Computed values

amorphous SiO2 with fluorine, reconstructed, one impact of a neutral 35 eV Ar atom, impinging along the normal, aimed 0.1 Å from the highest Si, with the line 0.89 Å from an F atom 0.8 Å over the top and 0.10 Å from an Si atom 0.4 Å under the top, surface at 0 K, at maximum projectile force | RPBE on r²SCAN geometries (remark: not checked against measurements; one trajectory, not a mean; a learned potential made the glass) | potential energy (relative to the slab at rest and the projectile far away): 9.33 eV